rhombohedral AgCuF6 (space group R-3) ((11-20) in-plane biaxial strain of -1.2%) was studied in HISS, where its maximum site-projected spin moment equals 1.331 μB, its energy difference ΔE with respect to the unstrained lattice equals 1.296 meV/atom and its average in-plane normal stress (+ tensile, − compressive) equals -1.402 GPa.
Within HSE06, NiPtF6 (space group R-3) (-1.5% biaxial strain in the (10-10) plane) is found to have a maximum site-projected spin moment of 1.800 μB, an energy difference ΔE with respect to the unstrained lattice of 1.618 meV/atom and an average in-plane normal stress (+ tensile, − compressive) of -1.380 GPa.
Rb2VCl3F (space group Immm) was studied in PBEsol (remark: not the ground state), where its maximum site-projected spin moment equals 2.315 μB.
rhombohedral LiFeTi2O6 (space group R3) was studied in HSE06 (remark: not the ground state), where its maximum site-projected spin moment equals 4.161 μB.
trigonal ZrMn2O6 (space group P-31m) (under 10 GPa pressure) was studied in r2SCAN+rVV10 (remark: not the ground state), where its maximum site-projected spin moment equals 2.568 μB.
monoclinic GdSiO (space group C2/m) (+2% uniaxial deformation along [11-20]) was studied in r2SCANh, where its maximum site-projected spin moment equals 6.939 μB, its energy difference ΔE with respect to the unstrained lattice equals 3.723 meV/atom and its uniaxial stress σ (positive in tension) equals 3.341 GPa.
Within LC-ωPBE, Sr2CoZnO2Se2 (space group P3m1) (remark: not the ground state) is found to have a maximum site-projected spin moment of 2.572 μB.
Within LDA+U, TlCoCl3 (space group P63/mmc) (-2.4% biaxial strain in the (10-10) plane) is found to have a maximum site-projected spin moment of 2.529 μB.